First-principles data

We ran DFT (r2SCAN) on tetragonal TlCu7S4 in P4/n and found that its average Bader volume of Tl is 27.4 Å³, its average Bader volume of Cu is 12.7 Å³ and its average Bader volume of S is 20.3 Å³.

We ran DFT (r2SCAN) on tetragonal Zr2Co2In in P4/mbm and found that its average Bader volume of Zr is 14.7 Å³, its average Bader volume of Co is 17.4 Å³ and its average Bader volume of In is 23.0 Å³.

When hexagonal Y3AgSiSe7 in P63 is calculated with DFT (r2SCAN), the average Bader volume of Ag is 18.8 Å³, the average Bader volume of Y is 15.7 Å³, the average Bader volume of Si is 7.8 Å³ and the average Bader volume of Se is 30.0 Å³.

When orthorhombic CrNi5Pt6 in Immm is calculated with DFT (r2SCAN), the average Bader volume of Cr is 9.3 Å³, the average Bader volume of Ni is 10.0 Å³ and the average Bader volume of Pt is 16.7 Å³.

When LaAg2F11 in Ibam is calculated with DFT (r2SCAN), the average Bader volume of Ag is 12.6 Å³, the average Bader volume of La is 17.8 Å³ and the average Bader volume of F is 14.8 Å³.

We ran DFT (r2SCAN) on YZnNpO6 in P-31c and found that its average Bader volume of Y is 12.9 Å³, its average Bader volume of Zn is 8.7 Å³, its average Bader volume of Np is 13.0 Å³ and its average Bader volume of O is 14.2 Å³.

We ran r2SCAN+rVV10 on orthorhombic Ba3Tl4Sb4 in Immm and found that its average Bader volume of Ba is 30.0 Å³, its average Bader volume of Tl is 31.6 Å³ and its average Bader volume of Sb is 41.2 Å³.

When orthorhombic Co2AlB2 in Cmmm is calculated with DFT (r2SCAN), the average Bader volume of Co is 11.6 Å³, the average Bader volume of Al is 6.0 Å³ and the average Bader volume of B is 7.5 Å³.

When Fr2MnBr6 in Fm-3m is calculated with r2SCAN+U+rVV10, the average Bader volume of Fr is 39.6 Å³, the average Bader volume of Mn is 9.8 Å³ and the average Bader volume of Br is 36.0 Å³.

We ran DFT (r2SCAN) on orthorhombic LiBF4·H2O in Pnna and found that its average Bader volume of Li is 3.0 Å³, its average Bader volume of H is 2.1 Å³, its average Bader volume of B is 1.0 Å³, its average Bader volume of O is 16.3 Å³ and its average Bader volume of F is 14.9 Å³.

When orthorhombic Bi(SH)S in Pnma is calculated with r2SCAN+rVV10, the average Bader volume of Bi is 22.7 Å³, the average Bader volume of H is 6.3 Å³ and the average Bader volume of S is 27.5 Å³.

We ran DFT (r2SCAN) on ZnO in R3m and found that its average Bader volume of Zn is 10.5 Å³ and its average Bader volume of O is 13.1 Å³.

When tetragonal LaFeGa6 in P4/mmm is calculated with DFT (r2SCAN), the average Bader volume of La is 22.9 Å³, the average Bader volume of Fe is 14.3 Å³ and the average Bader volume of Ga is 18.5 Å³.

When La2Ni4SbAs3 in P-4m2 is calculated with DFT (r2SCAN), the average Bader volume of La is 20.8 Å³, the average Bader volume of Ni is 13.8 Å³, the average Bader volume of Sb is 21.3 Å³ and the average Bader volume of As is 20.1 Å³.

We ran r2SCAN+rVV10 on elpasolite cesium lithium lanthanum chloride in Fm-3m and found that its average Bader volume of Cs is 38.2 Å³, its average Bader volume of Li is 3.6 Å³, its average Bader volume of La is 20.0 Å³ and its average Bader volume of Cl is 33.2 Å³.

When orthorhombic Nb6Mn5Ru in Immm is calculated with DFT (r2SCAN), the average Bader volume of Nb is 14.0 Å³, the average Bader volume of Mn is 14.1 Å³ and the average Bader volume of Ru is 18.9 Å³.

When tetragonal CoRhIr2 in I4/mmm is calculated with DFT (r2SCAN), the average Bader volume of Co is 9.5 Å³, the average Bader volume of Rh is 13.3 Å³ and the average Bader volume of Ir is 15.5 Å³.

We ran DFT (r2SCAN) on K4Pb3O8 in R-3m and found that its average Bader volume of K is 20.1 Å³, its average Bader volume of Pb is 15.3 Å³ and its average Bader volume of O is 17.1 Å³.

When cubic Fr2RuBr6 in Fm-3m is calculated with r2SCAN+rVV10, the average Bader volume of Fr is 39.6 Å³, the average Bader volume of Ru is 14.1 Å³ and the average Bader volume of Br is 35.3 Å³.

We ran r2SCAN+rVV10 on C12H12N2S2 in P21 and found that its average Bader volume of C is 10.6 Å³, its average Bader volume of H is 6.3 Å³, its average Bader volume of N is 15.8 Å³ and its average Bader volume of S is 24.6 Å³.

When tetragonal TiRuZn in I4mm is calculated with DFT (r2SCAN), the average Bader volume of Ti is 9.7 Å³, the average Bader volume of Ru is 19.5 Å³ and the average Bader volume of Zn is 13.9 Å³.

We ran DFT (r2SCAN) on La8CoRh2Pd in P2/m and found that its average Bader volume of La is 30.7 Å³, its average Bader volume of Co is 29.4 Å³, its average Bader volume of Rh is 36.0 Å³ and its average Bader volume of Pd is 38.9 Å³.

We ran DFT (r2SCAN) on monoclinic Ni3RuB2 in C2/m and found that its average Bader volume of Ni is 9.8 Å³, its average Bader volume of Ru is 13.0 Å³ and its average Bader volume of B is 6.8 Å³.

When La2InGaO6 in P21/c is calculated with DFT (r2SCAN), the average Bader volume of La is 17.8 Å³, the average Bader volume of In is 11.0 Å³, the average Bader volume of Ga is 6.9 Å³ and the average Bader volume of O is 12.7 Å³.